Calculated properties

α-Al3Y / HSE06 (remark: not checked against measurements) / (ρ₀λ)_a, constant mean free path 26.3 ×10⁻¹⁶ Ω m² / ρ₀λ product along c (constant mean free path approximation) 10.9 ×10⁻¹⁶ Ω m² / ρλ averaged over directions at constant λ 17.9 ×10⁻¹⁶ Ω m²
ε-Au3In, structure optimized with r2SCAN, axes chosen so that b > c > a / r2SCAN+SOC / (ρ₀λ)_a, constant mean free path 8.68 ×10⁻¹⁶ Ω m² / ρλ along the b axis at constant λ 10.0 ×10⁻¹⁶ Ω m² / ρ₀λ product along c (constant mean free path approximation) 11.2 ×10⁻¹⁶ Ω m² / product of bulk resistivity and electron mean free path ρ0λ (constant λ, conductivity averaged over directions) 9.85 ×10⁻¹⁶ Ω m²
1T-RhTe2, r2SCAN-relaxed structure / r2SCAN+SOC (remark: without dispersion, so weakly bound layers or chains may lie too far apart) / (ρ₀λ)_a, constant mean free path 13.2 ×10⁻¹⁶ Ω m² / ρ₀λ product along c (constant mean free path approximation) 24.4 ×10⁻¹⁶ Ω m² / product of bulk resistivity and electron mean free path ρ0λ (constant λ, conductivity averaged over directions) 15.5 ×10⁻¹⁶ Ω m²
L12 Zr3Al, r2SCAN-relaxed structure / r²SCAN / resistivity–mean free path product, constant-λ approximation 14.6 ×10⁻¹⁶ Ω m²
Cu3AsS4 [P-43m, #215], r2SCAN-relaxed structure / r2SCAN+SOC / resistivity–mean free path product, constant-λ approximation 41.5 ×10⁻¹⁶ Ω m²
D022 TaPd3 [I4/mmm] / HSE06 (remark: not checked against measurements) / (ρ₀λ)_a, constant mean free path 13.6 ×10⁻¹⁶ Ω m² / ρ₀λ product along c (constant mean free path approximation) 19.1 ×10⁻¹⁶ Ω m² / ρλ averaged over directions at constant λ 15.1 ×10⁻¹⁶ Ω m²
B19 WIr [Pmma, #51] / LAK (remark: not checked against measurements) / (ρ₀λ)_a, constant mean free path 7.12 ×10⁻¹⁶ Ω m² / ρλ along the b axis at constant λ 7.24 ×10⁻¹⁶ Ω m² / ρ₀λ product along c (constant mean free path approximation) 9.70 ×10⁻¹⁶ Ω m² / ρλ averaged over directions at constant λ 7.86 ×10⁻¹⁶ Ω m²
Ti2ReB2 [P4/mbm, #127], r2SCAN-relaxed structure / r2SCAN+SOC / (ρ₀λ)_a, constant mean free path 30.0 ×10⁻¹⁶ Ω m² / ρ₀λ product along c (constant mean free path approximation) 11.0 ×10⁻¹⁶ Ω m² / product of bulk resistivity and electron mean free path ρ0λ (constant λ, conductivity averaged over directions) 19.1 ×10⁻¹⁶ Ω m²
Ta3Ga2 [P4/mbm, #127], r2SCAN-relaxed structure / LAK / (ρ₀λ)_a, constant mean free path 27.5 ×10⁻¹⁶ Ω m² / ρ₀λ product along c (constant mean free path approximation) 11.7 ×10⁻¹⁶ Ω m² / product of bulk resistivity and electron mean free path ρ0λ (constant λ, conductivity averaged over directions) 18.9 ×10⁻¹⁶ Ω m²
Lu4C7 [P2_1/c, #14], structure optimized with r2SCAN, axes chosen so that b > c > a / PBEsol (remark: its Fermi surface is small, so slight doping could change this greatly; it has a gap, or nearly one, in some functional, so may be no metal) / product of bulk resistivity and electron mean free path ρ0λ (constant λ, conductivity averaged over directions) 165 ×10⁻¹⁶ Ω m²
YCoGa5 [P4/mmm, #123], r2SCAN-relaxed structure / LAK / (ρ₀λ)_a, constant mean free path 14.4 ×10⁻¹⁶ Ω m² / ρ₀λ product along c (constant mean free path approximation) 34.8 ×10⁻¹⁶ Ω m² / product of bulk resistivity and electron mean free path ρ0λ (constant λ, conductivity averaged over directions) 17.9 ×10⁻¹⁶ Ω m²
PtSbSe [P2_13, #198], r2SCAN-relaxed structure / r2SCAN+SOC / resistivity–mean free path product, constant-λ approximation 22.3 ×10⁻¹⁶ Ω m²
MgIr3Si7 [R-3c, #167], r2SCAN-relaxed structure / PBEsol / (ρ₀λ)_a, constant mean free path 26.8 ×10⁻¹⁶ Ω m² / ρ₀λ product along c (constant mean free path approximation) 26.6 ×10⁻¹⁶ Ω m² / product of bulk resistivity and electron mean free path ρ0λ (constant λ, conductivity averaged over directions) 26.8 ×10⁻¹⁶ Ω m²
InTe [Fm-3m], r2SCAN structure / r2SCAN+SOC (remark: without dispersion, so weakly bound layers or chains may lie too far apart) / resistivity–mean free path product, constant-λ approximation 12.2 ×10⁻¹⁶ Ω m²
Na3Pt4Ge4 [I-43m, #217], r2SCAN-relaxed structure / r²SCAN / resistivity–mean free path product, constant-λ approximation 24.7 ×10⁻¹⁶ Ω m²
Hf2SnC MAX phase, r2SCAN-relaxed structure / PBEsol / (ρ₀λ)_a, constant mean free path 12.0 ×10⁻¹⁶ Ω m² / ρ₀λ product along c (constant mean free path approximation) 21.0 ×10⁻¹⁶ Ω m² / product of bulk resistivity and electron mean free path ρ0λ (constant λ, conductivity averaged over directions) 14.0 ×10⁻¹⁶ Ω m²
Hf3Cu4Ge2 [P-62m, #189], r2SCAN-relaxed structure / PBEsol / (ρ₀λ)_a, constant mean free path 28.8 ×10⁻¹⁶ Ω m² / ρ₀λ product along c (constant mean free path approximation) 31.1 ×10⁻¹⁶ Ω m² / product of bulk resistivity and electron mean free path ρ0λ (constant λ, conductivity averaged over directions) 29.5 ×10⁻¹⁶ Ω m²
La2BiN [P4/nmm], r2SCAN structure / r2SCAN+SOC (remark: without dispersion, so weakly bound layers or chains may lie too far apart; its Fermi surface is small, so slight doping could change this greatly; it has a gap, or nearly one, in some functional, so may be no metal) / (ρ₀λ)_a, constant mean free path 203 ×10⁻¹⁶ Ω m² / ρ₀λ product along c (constant mean free path approximation) 357 ×10⁻¹⁶ Ω m² / product of bulk resistivity and electron mean free path ρ0λ (constant λ, conductivity averaged over directions) 237 ×10⁻¹⁶ Ω m²
Pd3B [Pnma, #62], at the r2SCAN equilibrium geometry, lattice constants ordered c < a < b / LAK / (ρ₀λ)_a, constant mean free path 18.2 ×10⁻¹⁶ Ω m² / ρλ along the b axis at constant λ 11.4 ×10⁻¹⁶ Ω m² / ρ₀λ product along c (constant mean free path approximation) 11.5 ×10⁻¹⁶ Ω m² / product of bulk resistivity and electron mean free path ρ0λ (constant λ, conductivity averaged over directions) 13.0 ×10⁻¹⁶ Ω m²
HfPdGe [P2_1/m, #11], r2SCAN-relaxed structure, b < a < c / PBEsol / product of bulk resistivity and electron mean free path ρ0λ (constant λ, conductivity averaged over directions) 49.3 ×10⁻¹⁶ Ω m²
AuBe5 [F-43m, #216], r2SCAN-relaxed structure / LAK / resistivity–mean free path product, constant-λ approximation 13.4 ×10⁻¹⁶ Ω m²
SrAu2Ga2 [P4/nmm], r2SCAN structure / PBEsol / (ρ₀λ)_a, constant mean free path 10.6 ×10⁻¹⁶ Ω m² / ρ₀λ product along c (constant mean free path approximation) 30.5 ×10⁻¹⁶ Ω m² / product of bulk resistivity and electron mean free path ρ0λ (constant λ, conductivity averaged over directions) 13.6 ×10⁻¹⁶ Ω m²
Sr2Au6Ga3 [R-3c, #167], r2SCAN-relaxed structure / r²SCAN / (ρ₀λ)_a, constant mean free path 25.0 ×10⁻¹⁶ Ω m² / ρ₀λ product along c (constant mean free path approximation) 31.1 ×10⁻¹⁶ Ω m² / product of bulk resistivity and electron mean free path ρ0λ (constant λ, conductivity averaged over directions) 26.7 ×10⁻¹⁶ Ω m²
Ca5Pt3 [I4/mcm, #140], r2SCAN-relaxed structure / r²SCAN / (ρ₀λ)_a, constant mean free path 38.6 ×10⁻¹⁶ Ω m² / ρ₀λ product along c (constant mean free path approximation) 27.8 ×10⁻¹⁶ Ω m² / product of bulk resistivity and electron mean free path ρ0λ (constant λ, conductivity averaged over directions) 34.1 ×10⁻¹⁶ Ω m²
Ba7Al4Ge9 [Fmm2, #42], at the r2SCAN equilibrium geometry, lattice constants ordered c < a < b / r2SCAN+SOC / (ρ₀λ)_a, constant mean free path 121 ×10⁻¹⁶ Ω m² / ρλ along the b axis at constant λ 110 ×10⁻¹⁶ Ω m² / ρ₀λ product along c (constant mean free path approximation) 32.8 ×10⁻¹⁶ Ω m² / product of bulk resistivity and electron mean free path ρ0λ (constant λ, conductivity averaged over directions) 62.7 ×10⁻¹⁶ Ω m²
MgAgAs-type YAuPb, r2SCAN-relaxed structure / PBEsol (remark: its Fermi surface is small, so slight doping could change this greatly; it has a gap, or nearly one, in some functional, so may be no metal) / resistivity–mean free path product, constant-λ approximation 359 ×10⁻¹⁶ Ω m²
Zr2Cu [C2/m, #12], structure optimized with r2SCAN, axes chosen so that a > c > b / HSE06 / product of bulk resistivity and electron mean free path ρ0λ (constant λ, conductivity averaged over directions) 16.9 ×10⁻¹⁶ Ω m²
NbRhSi [Pnma, #62], r2SCAN-relaxed structure, b < a < c / HSE06 / (ρ₀λ)_a, constant mean free path 65.1 ×10⁻¹⁶ Ω m² / ρλ along the b axis at constant λ 44.4 ×10⁻¹⁶ Ω m² / ρ₀λ product along c (constant mean free path approximation) 58.1 ×10⁻¹⁶ Ω m² / product of bulk resistivity and electron mean free path ρ0λ (constant λ, conductivity averaged over directions) 54.5 ×10⁻¹⁶ Ω m²
Nb3Rh [Pm-3n, #223], r2SCAN-relaxed structure / r2SCAN+SOC / resistivity–mean free path product, constant-λ approximation 14.9 ×10⁻¹⁶ Ω m²
CaAu5 [F-43m, #216], r2SCAN-relaxed structure / HSE06 / resistivity–mean free path product, constant-λ approximation 19.7 ×10⁻¹⁶ Ω m²
Li4Ba3Sn8 [C2/m], r2SCAN structure, axes b < c < a / LAK / product of bulk resistivity and electron mean free path ρ0λ (constant λ, conductivity averaged over directions) 85.9 ×10⁻¹⁶ Ω m²
Rh3Te8 [R-3], r2SCAN structure / r²SCAN (remark: without dispersion, so weakly bound layers or chains may lie too far apart) / (ρ₀λ)_a, constant mean free path 29.7 ×10⁻¹⁶ Ω m² / ρ₀λ product along c (constant mean free path approximation) 102 ×10⁻¹⁶ Ω m² / product of bulk resistivity and electron mean free path ρ0λ (constant λ, conductivity averaged over directions) 38.9 ×10⁻¹⁶ Ω m²